Computed values

At the HSE06 level, Ca on Hf's site in monoclinic HfO2 [P21/c] (net spin 0 μB at charge 0 and 1 μB at charge -1, in a metastable form at charge -1) (remark: one charge is never the lowest (negative U); the carrier changes its orbital on the way; one vibration describes it poorly; the host also self-traps holes; such barriers missed their lab check, and real ones can be far lower) shows a classical barrier to hole trapping by the defect in charge state -1, from configuration-coordinate curves of 0.79 eV.